Computed values

r²SCAN predicts that an O atom (bonded to 1 Ga and 3 Zn; 2.94 Å from the defect) at an O vacancy (charge 0; the missing O was bonded to 3 In and 1 Zn; nearest metals Zn at 1.6 Å, In at 2.0 Å, In at 2.3 Å, In at 2.5 Å and Zn at 3.0 Å) in amorphous InGaZnO4 (remark: not checked against measurements; a learned potential made the glass; with the core hole its sign may differ) has an O 1s binding energy shift in the initial-state approximation, relative to the O mean in the pristine film of 0.79 eV and an initial-state contribution to the O 1s binding energy shift, referenced to the same atom with no defect present of 0.01 eV.